Computed values

trigonal Zn2SrN2 [#164] by DFT-r2SCAN -> r2SCAN-BTE phonon thermal conductivity at 300 K, maximised over all directions 8.93 W/m·K
rhombohedral AlZnPS [#160] by r2SCAN+rVV10 -> r2SCAN-BTE phonon thermal conductivity at 300 K, maximised over all directions 24.05 W/m·K